Simulation summary

formula; symmetry; system; functional; remark; energy of substitution [eV]
hexagonal YInO₃; P6₃cm, No. 185; iron-for-indium substitution, 1 in 6; PBEsol; -; 1.04
ZrPd2O6; P-31m; Ag substituting for Pd, 1 in 6; r²SCAN; -; 2.71
Sn2Sb2Se5; P-3m1; As substituting for Sb, 1 in 8; MS1; doubtful: it includes the strain energy of another functional's geometry; 0.43
TlSe-type InGaTe2; I4/mcm; Sn substituting for Te, 1 in 16; AM05; doubtful: it includes the strain energy of another functional's geometry; 1.32
Cu₄In₃AlSe₈; P1, No. 1; lead-for-indium substitution (site 1 of 3), 1 in 6; MACE-MPA-0+D3(BJ) (machine-learned potential); -; 0.92
SnSiO₄; Cmmm, No. 65; aluminum-for-silicon substitution, 1 in 4; PBEsol; -; 0.75
Co₂Pd₃Ni₃; Cm, No. 8; silver-for-palladium substitution (next to 2 Co, 5 Ni and 5 Pd), 1 in 9; vdW-DF2; doubtful: it includes the strain energy of another functional's geometry; 0.37
Ca₃Ag₈; Im3̄m, No. 229; gold-for-silver substitution (6-fold site), 1 in 32; PET-MAD-S 1.6 (machine-learned potential); -; -0.59